First-principles data

We ran DFT (PBE) on the (001) surface of FeSi-type RuSi (P213) (21.3 Å film) and found that its work function is 4.66 eV.
When the (010) surface plane of CoNiSi2 (Pmn2_1) (10.3 Å thick film) is calculated with r2SCAN meta-GGA, the work function is 5.03 eV.
When the (010) surface plane of PtNiGeSi (Pmc2_1) (17.6 Å thick film) is calculated with DFT (PBE), the work function is 4.68 eV.
We ran DFT-LDA on a two-dimensional crystal of ordered W0.5Mo0.5O3 (Amm2) (1L) (remark: doubtful) and found that its work function is 8.33 eV.
We ran DFT (PBE) on the (111) surface of Al3Ag (Pm-3m) (7.0 Å film) and found that its work function is 4.13 eV.
When the (001) surface plane of fcc nickel (5.3 Å thick film) is calculated with DFT (PBE), the work function is 4.89 eV. When it is measured, the work function is 5.22 eV ((001) face).
We ran DFT-LDA on the (0001) surface of LiHg3 (P63/mmc) (4.7 Å film) and found that its work function is 4.24 eV.
When the (111) surface of Co (Fm-3m) (12.2 Å film) is calculated with DFT (PBE), the work function is 5.02 eV. In experiments on Co (fcc, Fm-3m), the work function is 5 eV.
When the (010) surface of Ca2AgGa (Amm2) (8.2 Å film) is calculated with DFT (PBE), the work function is 2.29 eV.
We ran DFT-LDA on a two-dimensional crystal of MgSiTe3 (R3m) (1L) (remark: doubtful) and found that its work function is 5.08 eV.
When a film, in (001) orientation, of gold dioxide (AuO2) (thickness ≈ 7 Å, Sb substituted for the outermost Au) is calculated with r2SCAN meta-GGA (remark: doubtful), the work function is 6.08 eV.
We ran DFT (PBEsol) on the (10-10) surface plane of indium bismuthide (InBi) (P6_3/mmc) (3.6 Å thick film) and found that its work function is 4.45 eV.
When the (110) surface plane of VFe2Co (P4/mmm) (6.1 Å thick film) is calculated with DFT (PBEsol) (remark: doubtful), the work function is 4.91 eV.
When a two-dimensional crystal of ordered FeS0.5Se0.5 (P4mm) (1L) is calculated with DFT-LDA (remark: doubtful), the work function is 5.04 eV.
When a film, in (110) orientation, of nickel monoaluminide (NiAl) (thickness ≈ 12 Å, Sn substituted for the outermost Al) is calculated with r2SCAN meta-GGA, the work function is 4.25 eV.
When the (100) surface plane of CaYAgGe (C2/m) (11.0 Å thick film) is calculated with DFT (PBE) (remark: doubtful: the k-mesh, or the interpolation on it, may be too coarse), the work function is 2.87 eV.